First-principles data

1. CrB-type calcium monosilicide (001) surface in Cmcm, t_film = 7.7 Å: r2SCAN (remark: doubtful: it includes the strain energy of another functional's geometry) surface energy σ 0.85 J/m2
2. orthorhombic ditantalum pentoxide (Ta₂O₅) in Pmmn, (010) facet, t_film = 19.5 Å: r2SCAN (remark: doubtful: it includes the strain energy of another functional's geometry) surface energy σ 0.81 J/m2
3. orthorhombic ordered HgS₀.₅Se₀.₅ (110) surface in Pmc2₁, t_film = 11.0 Å: LDA (remark: doubtful: it includes the strain energy of another functional's geometry) surface energy σ 0.33 J/m2
4. fcc copper (110) surface, t_film = 8.7 Å: SCAN (remark: doubtful: it includes the strain energy of another functional's geometry) surface energy σ 1.83 J/m2; vs experiment: Cu (Fm-3m): mean surface energy 1.67 J/m² (solid-vapour, used for boundary data at 1065 C)
5. ThCr2Si2-type BaRu2As2 in I4/mmm, (101) surface, 4.0 Å film: r2SCAN (remark: doubtful: it includes the strain energy of another functional's geometry) surface energy σ 1.27 J/m2
6. periclase (magnesium monoxide), (001) facet, t_film = 4.3 Å: PW91 (remark: doubtful: it includes the strain energy of another functional's geometry) surface energy σ 0.90 J/m2; vs experiment: surface energy 1.15 J/m² ((001) face, extrapolated to 0 K)
7. tetragonal AlGa₂PAs₂ (100) surface in I4̄m2, t_film = 7.9 Å: PET-OMat-S (machine-learned potential) surface energy σ 0.65 J/m2
8. hexagonal FeCo (112̄0) surface in P6̄m2, t_film = 4.9 Å: SevenNet-0 (machine-learned potential) surface energy σ 2.62 J/m2
9. monoclinic ordered Ga₀.₅Al₀.₅BN₂ (010) surface in Cm, t_film = 7.1 Å: PBEsol surface energy σ 1.39 J/m2
10. orthorhombic NiFeB₂ (100) surface in Pmn2₁, t_film = 4.6 Å: PBEsol (remark: doubtful) surface energy σ 3.35 J/m2
11. CsCl-type RhSc (110) surface, t_film = 6.8 Å: r2SCAN surface energy σ 1.79 J/m2
12. orthorhombic PdPtGe₂ (010) surface in Pmn2₁, t_film = 11.4 Å: PW91 (remark: doubtful: it includes the strain energy of another functional's geometry) surface energy σ 1.18 J/m2
13. WC-type molybdenum monophosphide (112̄0) surface, t_film = 9.6 Å: PBEsol surface energy σ 2.72 J/m2
14. Ta in Im-3m, (110) surface, 9.3 Å film: PET-OMat-S (machine-learned potential) surface energy σ 2.21 J/m2; vs experiment: Ta (bcc, Im-3m): mean surface energy 2.8 J/m²
15. PbFCl-type lanthanum oxide chloride (101) surface, t_film = 14.2 Å: BLYP (remark: doubtful: it includes the strain energy of another functional's geometry) surface energy σ 0.67 J/m2
16. hexagonal RhLi (112̄0) surface in P6̄m2, t_film = 5.3 Å: PBE (remark: doubtful: it includes the strain energy of another functional's geometry) surface energy σ 1.65 J/m2
17. trigonal Al₃P₂As (112̄0) surface in P3m1, t_film = 9.8 Å: PBE+D3(BJ) (remark: doubtful: it includes the strain energy of another functional's geometry) surface energy σ 1.07 J/m2
18. hexagonal titanium monoaluminide (TiAl) in P6̄m2, (112̄0) facet, t_film = 7.1 Å: PBEsol surface energy σ 1.71 J/m2
19. Mo3CrN4 in P-3m1, (10-10) surface, 9.7 Å film: PBEsol (remark: doubtful) surface energy σ 2.24 J/m2
20. tetragonal Zr₂HfN₃ (001) surface in I4/mmm, t_film = 13.7 Å: LDA (remark: doubtful: it includes the strain energy of another functional's geometry) surface energy σ 1.93 J/m2
21. monoclinic ordered Ga₁.₅Al₀.₅AsBi (010) surface in Cm, t_film = 4.3 Å: PET-MAD-S 1.6+D3(BJ) (machine-learned potential) surface energy σ 0.52 J/m2
22. cubic tellurium (Te) in Pm3̄m, (111) facet, t_film = 3.6 Å: MACE-MPA-0 (machine-learned potential) surface energy σ 0.32 J/m2
23. rock-salt silver monochloride (110) surface, t_film = 3.8 Å: PET-OMAD-S (machine-learned potential) surface energy σ 0.30 J/m2
24. rhombohedral ordered GaP₀.₅Sb₀.₅ (112̄0) surface in R3m, t_film = 6.2 Å: PBE surface energy σ 0.49 J/m2
25. cubic CoVSi (110) surface in F4̄3m, t_film = 5.7 Å: LDA (remark: doubtful: it includes the strain energy of another functional's geometry) surface energy σ 3.11 J/m2
26. orthorhombic SnNiCu₂ (001) surface in Cmcm, t_film = 4.3 Å: r2SCAN (remark: doubtful: it includes the strain energy of another functional's geometry) surface energy σ 1.17 J/m2
27. tetragonal Ga₂InSb₃ (100) surface in I4̄m2, t_film = 6.6 Å: PET-MAD-S 1.6 (machine-learned potential) surface energy σ 0.54 J/m2
28. MgCu2O3 in Pmmn, (010) surface, 9.5 Å film: PBE surface energy σ 1.23 J/m2
29. orthorhombic ordered SnS₀.₅Se₀.₅ (100) surface in Pmn2₁, t_film = 8.2 Å: PET-MAD-S 1.6 (machine-learned potential) surface energy σ 0.41 J/m2
30. orthorhombic FeNi₃ (100) surface in Pmmn, t_film = 4.0 Å: MACE-MPA-0 (machine-learned potential) surface energy σ 1.83 J/m2
31. rhombohedral silver bismuth sulphide (AgBiS₂) in R3̄m, (112̄0) facet, t_film = 6.1 Å: PBE surface energy σ 0.55 J/m2
32. MgZn4S5 in R3m, (11-20) surface, 5.8 Å film: PBE surface energy σ 0.45 J/m2